First-principles data

initially bare monoclinic HfO2(-111), then modified (added HBr: 0.8 per nm²), recoil ejection of H from the surface, kick along the outward normal to the H atom, which has 1 H-O bond to the surface and lies 0.39 Å below the highest atom, 1.31 nm² cell at 0 K
functional: r2SCAN molecular dynamics
remark: not checked against measurements
outward kinetic energy of the emitted hydrogen atom far from the surface, estimated for a recoil of 5.704 eV: 0.12 eV
outward kinetic energy of the emitted hydrogen atom far from the surface, estimated for a recoil of 7.562 eV: 2.15 eV

amorphous SiO2 with 4.1 OH per nm², band of the antisymmetric Si-C stretch of CH3 bonded to Si (mixed with the skeletal bend at Si bonded to two C and two O; rock of CH3 bonded to Si; one mode per cell) at the reacting site after the step O-H* + SiMe3(OEt) → O-SiMe2(OEt)* + CH4, 1.5 nm² cell
functional: DFT-PBEsol
remark: such values missed their lab check in r2SCAN+rVV10; one small patch, and a learned potential made the glass; the product may have lower forms
harmonic vibrational frequency: 802 1/cm